First-principles data

hexagonal Ba₂SrCl₆ (space group P6̄2m), S_Cl center (12-fold site), 1/36 substitution; r2SCAN; substitution energy 3.34 eV
trigonal ordered In₀.₂₅Ga₀.₇₅Se₀.₈₇₅S₀.₁₂₅ (space group P3m1), Cl_Se center (site 3 of 7), 1/21 substitution; rVV10; substitution energy 0.37 eV